Simulation summary

When a neutral missing O atom in Ca3Mn2Ir2O12 (P1) is calculated with r2SCAN, the change in net magnetic moment per vacancy is 2 μ_B. We ran r2SCAN on a neutral missing Hf atom in ScHfRh2 (Fm-3m) and found that its change in net magnetic moment per vacancy is 0.00 μ_B. We ran r2SCAN on a neutral missing N atom in Ca3Ga3N5 (P-1) and found that its change in net magnetic moment per vacancy is 1 μ_B. We ran r2SCAN on a neutral missing Ni atom in YNiSi (Pnma) and found that its change in net magnetic moment per vacancy is 0.00 μ_B. When a neutral missing Mn atom in Y2MnIr3 (P63/mmc) is calculated with r2SCAN, the change in net magnetic moment per vacancy is 2.89 μ_B. We ran r2SCAN on a neutral missing Mn atom in Mn2Ni5Si (Pbam) and found that its change in net magnetic moment per vacancy is -5.17 μ_B. We ran r2SCAN+rVV10 on a neutral missing In atom in InAlSb2 (P-4m2) and found that its change in net magnetic moment per vacancy is 0.00 μ_B. We ran r2SCAN+rVV10 on a neutral missing In atom in InSiTe3 (P-31m) and found that its change in net magnetic moment per vacancy is 0.00 μ_B. When a neutral Mg vacancy in Mg3Au2Sn (P-3m1) is calculated with r2SCAN, the change in net magnetic moment per vacancy is 0.00 μ_B. We ran r2SCAN on a neutral missing O atom in RuNbO4 (I41md) and found that its change in net magnetic moment per vacancy is 0.01 μ_B. When a neutral missing La atom in La3YO6 (Ia-3) is calculated with r2SCAN, the change in net magnetic moment per vacancy is 1 μ_B. We ran r2SCAN on a neutral Se vacancy in TlDySe2 (R-3m) (remark: 4f moments left out) and found that its change in net magnetic moment per vacancy is 0.00 μ_B. We ran r2SCAN+rVV10 on a neutral Te vacancy in Cu2MgSiTe4 (I-42m) and found that its change in net magnetic moment per vacancy is 0.00 μ_B. We ran r2SCAN+rVV10 on a neutral missing Te atom in Cu2MgSiTe3S (Cm) and found that its change in net magnetic moment per vacancy is 0.00 μ_B. When a neutral W vacancy in Na2WO4 (Fd-3m) is calculated with r2SCAN, the change in net magnetic moment per vacancy is 2 μ_B. When a neutral missing Cd atom in Cd3ZnTe4 (I-42m) is calculated with r2SCAN+rVV10, the change in net magnetic moment per vacancy is 0.00 μ_B.